r²SCAN+rVV10 predicts that a lone Y atom on free-standing trigonal-prismatic (1H) monolayer MoS2 with two O replacing the stacked S pair of one column (at its deepest site) has a distance from the sheet's mid-plane of 2.63 Å, a Bader charge on the Y atom of 1.85 e, a m_Hirshfeld(Y) of 0.13 Bohr magnetons, a total spin moment of the cell of 1 Bohr magnetons, a closest Y–O distance of 1.97 Å and a closest Y–S distance of 2.59 Å. r²SCAN+rVV10 gives one Na atom on free-standing pristine graphene, at 4% biaxial tension (at the transition state for passing through) a distance from the sheet's mid-plane of 0.19 Å, a Bader charge on the Na atom of 0.81 e, a m_Hirshfeld(Na) of 0.06 Bohr magnetons, a total spin moment of the cell of 1 Bohr magnetons, a closest Na–C distance of 2.08 Å and a sheet deformation energy of 12.31 eV.